Simulation summary

interstitial O near the interface of amorphous Al2O3 on amorphous In3GaZn2O8, 3.6 Å into the amorphous Al2O3 from interface 1, bonded to 1 Al + 1 In + 1 O at charge +1, bonded to 3 Al at charge -2
functional: r2SCAN
remark: one site in one model; not converged with the cell's size; its depth differs with its charge; the same calculation in HSE06 missed its lab check
disproportionation energy U_eff for 2 D^q → D^(q+1) + D^(q−1), q = 0: 0.80 eV

tetragonal (P42/nmc) HfO2 with Gd on 12.5% of the cation sites and F on 6.25% of the anion sites, stress-free, one quasi-random Hf28Gd4O60F4 cell
functional: r²SCAN+rVV10
remark: the tetragonal cell is distorted, and is tetragonal only on average
mean net Bader charge of Gd: 2.23 e
mean net Bader charge of Hf: 2.74 e
mean net Bader charge of O: -1.37 e
mean net Bader charge of F: -0.82 e

the reaction N2O* → N2* + O* on Ir(111) precovered with 1.9 (MeCp) per nm², 1.61 nm² cell
functional: rev-vdW-DF2
remark: not checked against measurements
ΔEr (each adsorbed species calculated separately): -2.02 eV

Mg substituting for Si at the coincidence interface of Si-terminated CoSi2(111) with Ta-terminated WC-type TaN(0001), one solute atom per 0.86 nm², matched at 7:12 surface cells, rotated by 10.9°, TaN strained by -2.2% and -2.2%
functional: RPBE
remark: the same calculation in r2SCAN missed its lab check; an idealized interface, with no sites tried inside the TaN; the conductor would break within itself first
effect of solute on work of separation, per solute atom, Rice-Wang (positive = cohesion-enhancing, negative = embrittling), CoSi2-side fracture surface carrying the solute: 0.03 eV

an O vacancy holding one H in amorphous In-Ga-Sn-Zn oxide (In:Ga:Sn:Zn = 2:1:1:2), mean over sites, Fermi level at the conduction band minimum, against ½O2 and ½H2
functional: HSE06 (relaxed in HSE06)
remark: a learned potential made the glass; not checked against measurements; some of its traps are shallow in r2SCAN, and may ionise in a larger cell; at some sites another trap is over 1 eV lower
E_f (q = -1): 4.52 eV

HfZrO4 (hafnium zirconate) (space group Pc), point defect Mn_Hf, polar orthorhombic phase, Hf and Zr in alternate (001) planes, charge 0, spin 3/2, about C1 symmetry, nucleus: Zr with 7 O at 2.03 to 2.31 Å, 3.38 Å from the atom with the most spin
functional: HSE06
remark: hardly checked against measurements for such a metal; the isotropic part lacks core polarization
b(⁹¹Zr) (axial hf coupling, A∥ = a + 2b): -0.38 MHz

hafnon (hafnium(IV) silicate), H_i–B_Si center, charge +1, spin 1/2, about C1 symmetry, nucleus: O with 1 Si at 1.63 Å and 2 Hf at 2.09 to 2.33 Å, 2.87 Å from the atom with the most spin
functional: HSE06
¹⁷O A-tensor eigenvalue of smallest magnitude: -0.18 MHz
¹⁷O HFC principal value Aii (second largest in magnitude): -0.29 MHz
largest-magnitude principal value of the ¹⁷O hyperfine tensor: -10.1 MHz
core correction A1c to the ¹⁷O Fermi-contact hyperfine coupling: 2.47 MHz

4H-carborundum (space group P6_3mc), C_i–Ga_Si center, 4H polytype, charge 0, spin 1/2, on the quasi-cubic site of Si, about Cs symmetry, nucleus: Ga with 5 C at 1.96 to 2.21 Å, part of the defect, 2.2 Å from the atom with the most spin
functional: DD-PBE0 on HSE06 geometries
⁶⁹Ga nuclear quadrupole coupling eQV_zz/h: 66.4 MHz
atomic spin population (Voronoi partitioning): -0.001 electrons

hydroxylated α-quartz SiO2(0001) surface with a geminal silanol density of 9.7 OH/nm², etch step (*O)SiF3 + HF(g) + NH3(g) → *OH + NH3(g) + SiF4(g) (HF breaking the last Si-O back bond, with NH3 as the proton's relay; once the site has reacted with 1 HF), 1.44 nm² surface cell
functional: r²SCAN+rVV10
remark: not checked against measurements; a proton is already shared or passed in the adsorbed state
combined adsorption energy of the two reactant molecules before reaction (negative = exothermic): -1.46 eV

monoclinic hafnium dioxide (space group P2_1/c), Vac_O–Ca_Hf center, O site, CN = 3 (Hf), d_avg = 2.08 Å, M = 0 μB (q = 0), 1 μB (q = -1), metastable at q = -1
functional: HISS
remark: the host also self-traps holes; such values missed their lab check
luminescence band width at 0 K for capture of a hole by the defect with charge -1: 0.55 eV

AlN:Sr,Zr (12.5 and 12.5 cat%, respectively), layered hexagonal structure with the layers fixed flat, cell and ions relaxed to zero stress, single Al36Sr6Zr6N48 SQS cell
functional: r2SCAN
remark: not checked against measurements
E − Ewz: 216.6 meV per formula unit

InAl3P4 (space group P-43m), point defect Nb_Al, chemically ordered alloy, growth conditions giving the lowest formation energy, Δμ(Nb) = -1.45 eV, Δμ(Al) = -0.74 eV with respect to elemental Nb and Al
functional: r²SCAN with HSE06 band edges
remark: the defect may not keep this charge in a larger cell; not checked against measurements
defect formation energy ΔHD,q (q = -2, EF = EV): 8.04 eV

amorphous oxide of Ga and Zn in the atomic ratio 1:1, O atom (bonded to 2 Ga and 2 Zn; to 2 Ga and 1 Zn without the defect; 3.54 Å from the defect) at an O vacancy holding two H (charge +2; as one H on metal and a hydroxyl; the missing O was bonded to 2 Ga and 1 Zn; nearest metals Ga at 1.9 Å, Ga at 1.9 Å, Ga at 3.5 Å, Zn at 3.8 Å and Ga at 3.8 Å)
functional: r2SCAN
remark: not checked against measurements; a learned potential made the glass; includes a lasting rearrangement of the glass; without the cell's charged background, about 0.2 eV higher per unit of positive charge; with the core hole its sign may differ
O 1s BE shift (initial state only) vs. mean O BE of the defect-free film: 0.34 eV
change in the atom's initial-state O 1s binding energy on introducing the defect: 0.53 eV

the reaction CH3CH2OH* → CH3CHOH* + H* on Ru(0001) precovered with 1.3 hfac per nm², 1.59 nm² cell, hfac: hexafluoroacetylacetonate
functional: rev-vdW-DF2
remark: this method missed its lab check on clean surfaces' barriers
reaction barrier measured from the adsorbed reactant: 0.85 eV
reverse barrier referenced to the products adsorbed separately: 0.78 eV

metal-insulator-metal stack (amorphous HfO2, Ti3AlC(001) electrodes), Al atom (bonded to 1 F at 1.95 Å and 8 Ti at 2.72 to 3.19 Å; bonded to the added F; in the electrode's outer plane) at F on O's site (1.8 Å into the amorphous HfO2 from the electrode's outer plane) in a stack
functional: PBEsol ΔSCF on r²SCAN geometries
remark: atoms' shifts narrowly missed their lab check; one small model of the interface; the stack's own moments are left out
Al 2p core-electron binding energy (CEBE) from the Fermi level, with one-line calibration to experiment: 73.23 eV

diamond cubic Si (space group Fd-3m), Bi on Si's site next to Te on Si's site, in its lowest form at each charge
functional: DD-r²SCAN
remark: the pair may not be bound
relaxation volume in charge state +3 with the Fermi level at the valence band maximum: 29.3 Å^3
V_rel (q = +3, EF = CBM): 21.1 Å^3
dΔE_f/dε for (001) in-plane biaxial strain (positive in tension), q = +3, εF = 0 at the VBM: -229 meV/%
strain derivative of the defect formation energy for uniaxial stress along [110] (tensile strain positive), charge state +3, EF at the VBM, minimum over defect orientations: -114 meV/%
max ∂E_form/∂ε for [110] uniaxial stress, tension positive, maximum taken over orientations, charge state q = +3, εF = VBM: -100 meV/%

amorphous In-Ga-Zn oxide (In:Ga:Zn = 3:2:1), O atom (bonded to 2 In and 1 Ga; 3.70 Å from the defect) at an O vacancy (charge +2; the missing O was bonded to 2 In, 1 Ga and 1 Zn; nearest metals In at 2.3 Å, In at 2.3 Å, Ga at 2.3 Å, Zn at 2.4 Å and Ga at 3.6 Å)
functional: HSE06 on r²SCAN geometries
remark: such values missed their lab check; a learned potential made the glass; includes a lasting rearrangement of the glass
C_Q (e²qQ/h) of ¹⁷O: 3.43 MHz

cubic yttrium(III) oxide (space group Ia-3), Ge_Y–F_O center, charge -1, spin 1/2, on the Y site with 6 O at a mean 2.28 Å, about C1 symmetry, nucleus: Y with 6 O at 2.28 to 2.32 Å, 3.29 Å from the atom with the most spin
functional: HSE06
atomic spin population (Voronoi partitioning): 0.051 electrons
l = 0 projected spin population in the atom's PAW sphere: 0.001 electrons
p-orbital spin population in the atom's PAW sphere: 0.005 electrons
atomic d spin population ρd (PAW sphere): 0.034 electrons
f-orbital spin population in the atom's PAW sphere: 0.003 electrons

Pd solute at the Σ3 (112)[1-10] STGB in fcc Rh, Rh substitutional site, 3.6 Å off the boundary plane, 1 solute/0.71 nm²
functional: r2SCAN
remark: this method missed its lab check
energy change on moving the solute from a substitutional site in bulk Rh to the segregation site: -0.05 eV

bare TiN(100), surface Ti atom (bonded to 5 N, and to O of the adsorbate; 0.2 Å above the adsorbate-free surface's top heavy atom) beside the adsorbed product of the step Ti(OiPr)4 → Ti(OiPr)3* + OiPr*, coverage 0.86 per nm²
functional: r²SCAN on r²SCAN+rVV10 geometries
remark: not fully relaxed in its magnetic state; the product may have lower forms
net Bader charge of the titanium atom in the ground state: 2.00 e
q_Bader(Ti) with the core hole (hole charge included): 1.58 e
Ti atomic spin moment (ground state): 0.00 Bohr magnetons
site-resolved Ti spin moment after core-hole creation: -1.81 Bohr magnetons

H-adsorbed Au(100) (θ = 3.0 H/nm², initially adsorbate-free surface), removal of one surface atom as AuH(g), 1.34 nm² surface cell
functional: r²SCAN+rVV10
remark: not checked against measurements; an upper bound
ΔE_rem (minimum over sites found, any ligands supplied by the surface): 3.24 eV

the reaction Zr(N(CH3)2)3(Cp)* → Zr(N(CH3)2)3* + (Cp)* on Si-terminated ZrSi2(021) (axes c < a < b)
functional: rev-vdW-DF2
remark: this method puts whole depositions too far uphill
ΔEr (each adsorbed species calculated separately): -0.63 eV

antipolar orthorhombic (Pbca) Hf0.5Zr0.5O2 with Sr on 6.25% of the cation sites and compensating vacancies on 3.12% of the O sites, clamped to the polar phase's (111) plane at 0% biaxial strain, in its own lowest orientation, one quasi-random Hf15Zr15Sr2O62 cell
functional: HSE06 on r²SCAN+rVV10 geometries
remark: not checked against measurements
total energy relative to the ferroelectric orthorhombic (Pca2_1) film: -16.9 meV per formula unit

amorphous-phase Ga2O3, Ga atom (bonded to 5 O at 1.83 to 2.03 Å), melt-quench model no. 5, without defects
functional: HSE06 on r²SCAN geometries
remark: such values missed their lab check; a learned potential made the glass
⁷¹Ga quadrupole coupling C_Q (eQV_zz/h): 14.9 MHz

otherwise H-passivated C(111) diamond surface, reaction SiH3* → SiH3(g) (desorption of a radical) at a surface C atom, co-adsorbed H on an adjacent C, slab supercell with 0.88 nm² surface area per side
functional: rev-vdW-DF2//r²SCAN+rVV10
remark: not checked against measurements
desorption energy (E_des): 3.13 eV

amorphous oxide of In and Ga in the atomic ratio 2:1, Ga atom (bonded to 4 O; 3.98 Å from the defect) at an O vacancy (charge 0; the missing O was bonded to 4 In; nearest metals In at 1.7 Å, In at 1.9 Å, In at 2.3 Å, In at 2.4 Å and Ga at 3.5 Å)
functional: HSE06 on r²SCAN geometries
remark: such values missed their lab check; a learned potential made the glass; it may ionize in a larger cell; the sign means little, as η is near 1
⁷¹Ga quadrupole coupling C_Q (eQV_zz/h): -22.8 MHz

the aqueous oxidation of the Si-H bond of SiH(GeH3)(OH)-H (a cluster model of SiGe) by HO2⁻, 3 further explicit waters, etchant at 1 mol/L, multistep oxidation
functional: ωB97M-V/SMD//B3LYP-D4
remark: this method missed its lab check; probably too high, as this functional overestimates saddles with a long O-O bond
ΔEel of the second saddle point vs. separated reactants, H-O forms, Si-H breaks, O-O breaks and H transfer: -5.5 kJ/mol

monoclinic ZrO2 (space group P21/c), Cl on O's site next to Nb on Zr's site, in its lowest form at each charge
functional: HSE06
remark: the supercell may bias an open shell's anisotropy; not checked against measurements
strain derivative of the formation energy in charge state 0 under tensile biaxial strain in the (001) plane: -227 meV/%
strain derivative of the defect formation energy under uniaxial tension along [100], charge state 0: -17 meV/%

bulk AlN (P63mc) in which selenium occupies 2.78% of the nitrogen positions (impurity density 1.3×10²¹ cm⁻³), neutral dopants in periodic images, cell of undoped host at r2SCAN, Cs, no SOC
functional: HSE06 on r²SCAN geometries
remark: not checked against measurements
calculated lowest majority-spin in-gap impurity band centre, E − E_VBM: 0.05 eV
calculated lower band edge of the lowest impurity band in the majority-spin channel inside the gap, above the valence-band top: -0.16 eV
calculated majority-spin lowest impurity band in the gap, top above the valence band maximum: 0.20 eV
occupation of the lowest in-gap majority-spin impurity band: 100 %
percentage of the lowest majority-spin impurity band in the gap residing on Se: 26 %
Se neighbor projection of the lowest majority-spin in-gap impurity band: 6 %

gaseous Sr(O2CH), name: (formato)strontium
functional: binary-encounter-Bethe (BEB) theory on G0W0 levels//ωB97X-D3(BJ)
remark: this method missed its lab check
maximum total electron-impact ionization cross section: 9.68 Å²

interstitial Ta in amorphous Ni60Nb40, seeded in the largest open-volume sites and relaxed, site-averaged
functional: PBEsol on r²SCAN geometries
remark: the same calculation in r2SCAN missed its lab check; a learned potential made the glass; single hops understate the barrier to diffusion
minimum single-hop barrier: 1.65 eV

CH2 adsorbed on Si-terminated PtSi(011) (axes b < a < c) precovered with 15.8 Si per nm², 1.58 nm² cell
functional: r²SCAN+rVV10//rev-vdW-DF2
remark: the same calculation in rev-vdW-DF2 missed its lab check on clean surfaces; an adsorbed state may be short-lived; the search may have missed a lower arrangement of the layer
adsorption energy penalty vs. the clean surface (positive = weaker binding): -0.63 eV